* C2 Hf2 N1 Zr1 in P3m1: DFT-r2SCAN DOS near EF (about ±0.4 eV) 0.162 states/eV per atom
* Mg1 Nb2 S4 in Pnnm, (100)-oriented surface, 11.5 Å thick film: DFT-PBEsol workfunction 4.60 eV